DFT results

crystal & space group & system & method & remark & energy of substitution [eV] \\
\hline
ordered Ge$_{2.5}$Si$_{4.5}$C & Pmm2, #25 & Ga-for-Ge substitution (next to 1 C), substituted fraction x = 1/20 & PET-OMat-S (machine-learned potential) & - & 0.18 \\
orthorhombic CaZrO3 & Pnma & Sr substituting for Zr, 1 in 8 & DFT-LDA & doubtful: it includes the strain energy of another functional's geometry & 8.49 \\
Al$_2$FeRh$_3$ & P4/mmm, #123 & Ni-for-Fe substitution, substituted fraction x = 1/4 & r2SCAN meta-GGA & - & 0.34 \\
Ru3Rh & P63/mmc & Mn substituting for Ru, 1 in 18 & vdW-DF2 & doubtful: it includes the strain energy of another functional's geometry & -0.60 \\